Yb2O2(CN2) [P-3m1], (0001) surface, ending in O over Yb, from the bulk band edges by hybrid DFT (HSE06) => electron affinity 3.08 eV
(001)-oriented Te2O3F2 surface [No. 2], F-terminated, with OF beneath, from the bulk band edges by hybrid DFT (HSE06) => electron affinity 3.34 eV
(101)-oriented palladium(II) oxychloride surface [No. 141], Cl-terminated, with O beneath, from the bulk band edges by DFT (r2SCAN) => electron affinity 5.15 eV
(101)-oriented Ga2GeS surface [No. 122], terminated by half a layer of Ga, with S, Ga and Ge beneath, from the bulk band edges by hybrid DFT (HSE06) => electron affinity 3.61 eV
(1110)-oriented ordered Mg0.4Cd0.6Te0.2S0.8 surface [No. 119], CdS-terminated, with Mg beneath, from the bulk band edges by hybrid DFT (HSE06) => electron affinity 3.95 eV
(001)-oriented La3BO3N2 surface [No. 62], La-terminated, with O beneath, from the bulk band edges by DFT (r2SCAN) => electron affinity 1.41 eV
AgCd2AlS4 [I-42m], (110) surface, ending in AgAlS2 over S, from the bulk band edges by DFT (r2SCAN) => electron affinity 4.41 eV
Ca5P8 [C2/m], (10-1) surface, ending in P over P and Ca5P4, from the bulk band edges by DFT (r2SCAN) => electron affinity 3.04 eV
(010)-oriented V4OF11 surface [No. 1], terminated by 2 F, with V2OF beneath, from the bulk band edges by hybrid DFT (HSE06) => electron affinity 5.86 eV
(0001)-oriented CsV(SO4)2 surface [No. 147], terminated by half a layer of Cs, with O beneath, from the bulk band edges by r2SCAN+U => electron affinity 2.53 eV
(010)-oriented Ba2TmInSe5 surface [No. 36], Se-terminated, with InSe beneath, from the bulk band edges by hybrid DFT (HSE06) (remark: 4f levels left out) => electron affinity 4.17 eV
Na3YBr6 [P21/c], (10-1) surface, ending in Br over Br, Br and Na, from the bulk band edges by r2SCAN+rVV10 => electron affinity 2.81 eV
(152)-oriented ordered ZnTe0.8S0.2 surface [No. 44], Zn-terminated, with Zn3Te4S beneath, from the bulk band edges by hybrid DFT (HSE06) => electron affinity 3.56 eV
(010)-oriented Ag2FeSiS4 surface [No. 7], S-terminated, with AgFeS beneath, from the bulk band edges by DFT (r2SCAN) => electron affinity 4.71 eV
(001)-oriented SrBi2B4O10 surface [No. 2], O-terminated, with O and BiO beneath, from the bulk band edges by DFT (r2SCAN) => electron affinity 1.87 eV
Ba2SrWO6 [C2/m], (11-1) surface, ending in O over SrWO2, from the bulk band edges by hybrid DFT (HSE06) => electron affinity 1.88 eV
(211)-oriented DyMoB4 surface [No. 55], DyMoB4-terminated, with DyMoB4 beneath, from the bulk band edges by DFT (r2SCAN) (remark: 4f levels left out) => electron affinity 3.90 eV
YOF [Pnma], (101) surface, ending in F (out of YF) over Y (out of YF) and O, from the bulk band edges by DFT (r2SCAN) => electron affinity 0.38 eV
(101)-oriented L-antimony(III) oxyfluoride surface [No. 62], F-terminated, with Sb beneath, from the bulk band edges by r2SCAN+rVV10 => electron affinity 2.16 eV
Cs3Nb2Br9 [P63/mmc], (10-10) surface, ending in Br over half a plane of Cs and 4 Br, from the bulk band edges by hybrid DFT (HSE06) => electron affinity 3.49 eV
AlVO4 [P-1], (010) surface, ending in O over AlO (out of Al2VO2), V, O, O and O, from the bulk band edges by hybrid DFT (HSE06) => electron affinity 4.40 eV
(1110)-oriented ordered Mg0.4Zn0.6Se0.2S0.8 surface [No. 119], Mg2Zn3SeS4-terminated, with Mg2Zn3SeS4 beneath, from the bulk band edges by hybrid DFT (HSE06) => electron affinity 3.30 eV
RuSi2 [Cmce], (001) surface, ending in half a plane of Si over Ru, from the bulk band edges by DFT (r2SCAN) => electron affinity 3.57 eV
(001)-oriented YCuOTe surface [No. 129], terminated by half a layer of Cu, with Te beneath, from the bulk band edges by hybrid DFT (HSE06) => electron affinity 3.01 eV
(10-1)-oriented Ca2LaRuO6 surface [No. 7], O-terminated, with O, O and CaLaRu beneath, from the bulk band edges by hybrid DFT (HSE06) => electron affinity 3.24 eV
(100)-oriented orthorhombic holmium orthoferrite surface, terminated by 2 O, with Ho beneath, from the bulk band edges by r2SCAN+U (remark: 4f levels left out) => electron affinity 3.60 eV
(101)-oriented La2MgTe4 surface [No. 122], terminated by half a layer of La, with Te beneath, from the bulk band edges by hybrid DFT (HSE06) => electron affinity 3.02 eV
(001)-oriented Ti3SnO8 surface [No. 71], terminated by 2 O, with Ti3SnO4 beneath, from the bulk band edges by hybrid DFT (HSE06) => electron affinity 4.71 eV
(112)-oriented MnSc2TeO8 surface [No. 65], terminated by 4 O, with MnSc2Te beneath, from the bulk band edges by r2SCAN+U => electron affinity 5.83 eV
(001)-oriented lithium manganese oxide surface [No. 12], terminated by half a layer of Mn, with Li beneath, from the bulk band edges by hybrid DFT (HSE06) => electron affinity 2.56 eV
LaTaO4 [C2/c], (110) surface, ending in LaO over O, from the bulk band edges by hybrid DFT (HSE06) => electron affinity 0.09 eV
(110)-oriented Sr3Ti2VO9 surface [No. 12], terminated by half a layer of O, with SrVO beneath, from the bulk band edges by r2SCAN+U => electron affinity 4.41 eV